Compound, Space group, Method, Remark, Result
brannerite-type MnO₆V₂, -, r²SCAN+U, the magnetic order is undecided, magnetic moment per atom 0.6 μ_B/atom
SrBi2O4, I4/mmm, HSE06, -, calculated direct gap E_g^dir 2.14 eV
hexagonal AuSn₂Zr₆, #189, PBEsol, -, density ρ 8.33 g/cm^3; ΔE vs. competing phases 39 meV per atom; density of states at the Fermi level 0.83 per eV per atom
ScAs, P63/mmc, r2SCAN, -, shear modulus μ 61 GPa; E 150 GPa
orthorhombic MgNb₂Se₄, #60, HSE06, -, calculated direct gap E_g^dir 0.83 eV; calculated fundamental gap including spin–orbit effects 0.68 eV
Zn2AlVN4, Pc, r2SCAN, -, shear modulus μ 82 GPa; E 213 GPa
triclinic CeO₄₀Sn₄TcTi₁₄, #2, r2SCAN, -, E_form -2.9 eV atom⁻¹
(10-14) rhombohedral La₂NS surface, #166, PBEsol, -, surface energy 0.7 J m-2